DFT results

HISS run on an O vacancy near the interface of amorphous Al2O3 on amorphous SiO2, 6.1 Å into the amorphous SiO2 from interface 1, total charge 0, reaction: among the atoms of Si-Si + HF, a step that breaks F-H and forms Si-H and Si-F (remark: one path at one site in one model; may include a change elsewhere in the stack; the reactants have a lower arrangement; not checked against measurements) finished: energy of the initial state relative to the neutral site alone and HF in the gas = -0.09 eV
DFT (r2SCAN) run on intact Si–O bond close to the SiO₂/polar-face Al₀.₂₅Ga₀.₇₅N interface, 1.6 Å into the amorphous SiO2 from interface 1, the metal face, (0001), of Al0.25Ga0.75N against SiO2, total charge 0, reaction: Si-O + HF → Si-F + H-O (remark: one path at one site in one model; may include a change elsewhere in the stack; not checked against measurements) finished: energy of the initial state relative to the neutral site alone and HF in the gas = -0.69 eV, energy of the transition state relative to the neutral site alone and HF in the gas = 0.93 eV, energy of the final state relative to the neutral site alone and HF in the gas = -1.83 eV